- free-standing (10-11) film of 6 cation layers cut from hexagonal (P-3m1) La2O3, indexed with a = 3.9 Å, b = 3.9 Å, c = 6.1 Å, no adsorbates: r2SCAN+rVV10 (remark: not checked against measurements) surface energy per unit area (mean of both faces) 1.5 J/m2, energy relative to the bulk hexagonal (P-3m1) phase 425.3 meV per cation, vacuum-level difference ΔE_vac between the two sides (absolute value) 0.01 eV
- C (Fd-3m), substitutional bromine dopant, +1 charge state, 1 × 10²⁰ defects per cm³, excluding phonon scattering by free carriers: PBEsol (partly with r2SCAN force constants) + T-matrix and Boltzmann transport (remark: the same calculation in r2SCAN missed its lab check on dopants that give free carriers; from a small supercell, whose images affect the defect strongly; the force constants are rough) 200 K lattice thermal conductivity 678 W/(m K), 400 K lattice thermal conductivity 398 W/(m K), 600 K lattice thermal conductivity 363 W/(m K)
- hydroxylated α-Al2O3(0001), with 15.3 bridging OH per nm², surface O atom (bonded to H and 2 Al, and to Al of the adsorbate; donating 2 H bonds to O; 0.1 Å above the adsorbate-free surface's top heavy atom) beside intact adsorbed AlHMe2, coverage 0.73 per nm²: PBEsol ΔSCF on r2SCAN+rVV10 geometries (remark: its lab check passed, but had no case like this) O 1s binding energy (referenced to the vacuum level of the adsorbate-free surface, calibrated to one measured line) 536.43 eV, ΔBE(O 1s) vs. the substrate peak 2.09 eV
- polar orthorhombic (Pca21) Hf0.5Zr0.5O2 with La on 6.25% of the cation sites and compensating vacancies on 1.56% of the O sites, stress-free, one quasi-random Hf15Zr15La2O63 cell: HSE (remark: not checked against measurements) lattice parameter a 5.289 Å, b-axis length 5.073 Å, c-axis lattice parameter 5.117 Å
- uncovered (110) face of molybdenum, C atom (in C10H14CuO4; bonded to O and 2 C, and to Mo of the surface; one of 2 alike) of the adsorbed product of the step Cu(acac)2 → Cu(acac)* + acac*, θ = 0.89 nm⁻²: r2SCAN ΔSCF on r2SCAN+rVV10 geometries (remark: not checked against measurements; the product may have lower forms) E_B(C 1s) + Φ(adsorbate-free surface) − E_B(C 1s of C bonded to 4 H in gas-phase CH4) -0.25 eV, C 1s binding-energy shift excluding final-state relaxation, with the pre-adsorption surface work function added (reference: C bonded to 4 H in gas-phase CH4) 4.15 eV, final-state (FS) term of the C 1s CLS (ref. C bound to 4 H in CH4 gas, adsorbate-free surface WF added) -4.40 eV
- a-SiO2 with 4.1 F/nm², reaction Ru(tmm)(CO)3 → Ru(tmm)(CO)2* + CO (Ru(tmm)(CO)3 = tricarbonyl(trimethylenemethane)ruthenium), surface cell area 1.45 nm², p = 10 Pa: transition-state theory on optB88-vdW//r2SCAN+rVV10 (remark: not checked against measurements; one patch of a glass that a learned potential made; the slab has a lower form) decadic logarithm of the rate constant for release of the gaseous product from the surface in s⁻¹ at 250 °C 13.0
- low-density a-InGaZnO4 (ρ = 4.75 g/cm³), In atom (bonded to 5 O at 2.09 to 2.22 Å) (the higher in coupling of 2 such), melt-quench model no. 2, without defects: r²SCAN (remark: such values missed their lab check, which had only other elements; a learned potential made the glass) ¹¹⁵In quadrupolar coupling constant C_Q 178 MHz, EFG asymmetry parameter η 0.75
- OSG (SiCOH) with two methyl groups per three Si atoms (modeled as Si27C18O45H54), reaction Si-CH3 + CH3OH → Si-OCH3 + CH4 of one molecule with one Si-CH3 bond, representative scissile bond of 1.83 Å, attacked Si center bearing 3 O and 1 C, departing C bearing 3 H and 1 Si, angled 108°, 111° and 113° from that bond: PBE0-D3(BJ) on r2SCAN+rVV10 geometries (remark: the glass is a bond-switching model) calculated zone-centre energy gap of the cell prior to the molecule's arrival 7.97 eV, calculated reactant-state energy gap of the cell at the Gamma point (molecule alongside) 7.30 eV, calculated supercell bandgap at the Γ point in the transition state 7.44 eV, calculated zone-centre energy gap of the cell at the product geometry 7.96 eV
- YAl3N4 (Cm), tungsten dopant on an yttrium site, ordered phase of the alloy: DD-RSH-CAM distance between W and its nearest neighbor N in the +3 charge state 1.83 Å, distance of the W atom from the lattice site, charge +3 0.03 Å, distance between W and its nearest neighbor N in the +2 charge state 1.88 Å, distance of the W atom from the lattice site, charge +2 0.01 Å, distance between W and its nearest neighbor N in the +1 charge state 1.95 Å, distance of the W atom from the lattice site, charge +1 0.14 Å
- beta-Si3N4, boron dopant on a silicon site next to a boron dopant on a silicon site, charge -1, spin 1/2, about Cs symmetry, nucleus: Si with 4 N at 1.73 to 1.81 Å, 1.81 Å from the atom with the most spin: HSE (remark: the isotropic part lacks core polarization) ²⁹Si HFC A_xx (principal value of smallest magnitude) 33.3 MHz, ²⁹Si A-tensor principal component of second-largest magnitude 34.7 MHz, ²⁹Si HF tensor principal value A_ii (largest in magnitude) 35.6 MHz
- amorphous Ga-Zn oxide (Ga:Zn = 1:5), O atom (bonded to 3 Zn; 3.25 Å from the defect) at interstitial H (charge -1; as H on metal; nearest metals Zn at 1.6 Å, Zn at 1.7 Å, Zn at 2.2 Å, Zn at 2.8 Å and Zn at 3.2 Å): LAK on r2SCAN geometries (remark: such values missed their lab check; a learned potential made the glass; usually not the lowest form at this charge; includes a lasting rearrangement of the glass) ¹⁷O quadrupole coupling C_Q (eQV_zz/h) 2.67 MHz
- a (111) superlattice of perovskite SrTiO3 and SrHfO3, 2 and 2 cation planes in turn, stress-free, space group Pc: r2SCAN+rVV10 (remark: not checked against measurements) mean distance between strontium and its coordinating neighbours 2.724 Å, shortest Sr–ligand distance 2.520 Å, effective CN of Sr atoms 9.8, maximum displacement of strontium atoms from their ideal sites 0.17 Å, mean distance between titanium and its coordinating neighbours 1.970 Å, shortest Ti–ligand distance 1.935 Å